With rev-vdW-DF2, we obtain for Ni substituting for Co in WCo (space group P63/mmc) (1 in 18) a N(E) within ~0.4 eV of EF of 0.954 states/eV per atom.